DFT results

Crystal; Symmetry; Case; Functional; Remark; Result; expt.
BaCr2O4; Pmmn; double counting: following, kelvin: 600; r2SCAN+DMFT at 600 K; -; share of the density of states projected onto magnetic ions at the poorer gap edge in dynamical mean-field theory (0 if there is no gap or a wide band sets it) 80 %; -
TlCuZrS3; Cmcm; -; Boltzmann equation in the hybrid HSE06; -; mean relative phonon linewidth at 300 K (HSE06) 8.2 %; -
Zr2RhAl3; R-3m; -; r2SCAN; -; ΔHf -0.8 eV/atom; -
SnSi2S6; C2/c; -; r2SCAN's bands fitted to HSE06's (with spin-orbit coupling); -; band gap used in the calculation (HSE06 with spin-orbit coupling) 2.72 eV; -
CuAlSiSe4; I-4; -; r2SCAN+rVV10; -; "ρ_calc 4.52 g/cc; formation energy with respect to competing phases 1 meV/atom; cohesive energy (E_coh) 3.99 eV/atom"; CuAlSiSe4 (tetragonal): density 4.23 g/cm³
Bi2MnScO6; C2/c; -; r2SCAN; without scattering by spins; "lattice thermal conductivity κa at 300 K from r2SCAN BTE calculations 2.41 W/(m K); κ_lat,b (300 K, BTE, r2SCAN) 1.92 W/(m K); lattice thermal conductivity κL in the c direction at 300 K from the phonon BTE with the r2SCAN functional 2.59 W/(m K); lattice contribution to the thermal conductivity at 300 K (directional average, single isotope per element, r2SCAN + BTE) 2.30 W/(m K); phonon thermal conductivity κph in the direction where it is highest, from the Boltzmann equation with r2SCAN at 300 K 2.59 W/(m K)"; -
Bi3AsTe6; R3m; -; r2SCAN+rVV10; -; net magnetic moment μ 0.0 μB/atom; -
rock-salt PbTe; Fm-3m; carriers: holes; HSE06 with spin-orbit coupling where it matters, at 300 K; -; density of states effective mass of holes calculated with the HSE06 hybrid functional 0.19 m_e; -
NaAlO2; Pna21; -; HSE06; -; calculated bandgap energy 5.8 eV; -
CaHf(BO3)2; R-3; -; PBE0; -; ΔHf -3.1 eV/atom; -
CuNb2CS2; P3m1; -; linear response in r2SCAN; -; EPC constant λ (r2SCAN, SOC-corrected where applicable) 0.63; -
La2Al2Ge3; C2/m; -; r2SCAN+rVV10; -; "ρ_calc 5.52 g/cc; formation energy with respect to competing phases 21 meV/atom; cohesive energy (E_coh) 4.71 eV/atom; DOS at the Fermi level 0.49 per eV per atom"; -
CuHg2InS4; Pmn21; (110) surface; r2SCAN; -; VBM depth below vacuum 5.4 eV; -
Ag2Ga2SeS3; C2; -; HSE06; -; calculated bandgap energy 2.0 eV; -
Ca5Sn3H; I4/mcm; -; r2SCAN; -; ΔHf -0.8 eV/atom; -
La2Sn2O7 (lanthanum stannate); P-1; start: r²SCAN; G₀W₀@r2SCAN; -; "minimum direct band gap Eg (G0W0 on r2SCAN) 4.35 eV; Eg,dir − Eg (G0W0 on r2SCAN) 0.13 eV"; La2Sn2O7 (pyrochlore, Fd-3m): band gap 4.3 eV
Li3Cu2Zn4; P-3m1; -; PBEsol; -; square-wire resistivity ρ (w = 8 nm, T = 300 K) 14.2 μΩ·cm; -
Y4AsS2; Cmcm; -; r2SCAN; -; bulk modulus B0 84 GPa; -
Ba5Bi3O; Fmmm; -; r2SCAN; -; net magnetic moment μ 0.0 μB/atom; -
Zr4CuAl; P-6m2; -; r2SCAN; -; "energy width of the hyperbolic regime 0.00 eV; C*ab 2; CIELAB L* 78; CIE a* 0.00; CIELAB b* 2; lowest plasma energy Ep over electric-field directions 2.18 eV"; -
Ga4SnSb2Te; I-42m; (112)-oriented surface; r2SCAN; may be polar; γ_surf 0.6 J m-2; -
HfGe; Cmcm; -; r2SCAN; -; "transport spin polarization (negative if minority spins dominate) 0.00 %; minimum directional plasma frequency 3.39 eV; largest principal plasma frequency 4.07 eV; resistivity × mean free path (ρλ) 21.3 10⁻¹⁶ Ω m²; ρλ along the best axis 19.1 10⁻¹⁶ Ω m²; (ρλ)_max (worst axis) 27.0 10⁻¹⁶ Ω m²"; -
Dy2Se2S; Immm; -; r2SCAN+rVV10; 4f moments left out; net magnetic moment μ 0.0 μB/atom; -
CrV2Te4; C2/m; -; r2SCAN; -; bulk modulus B0 57 GPa; -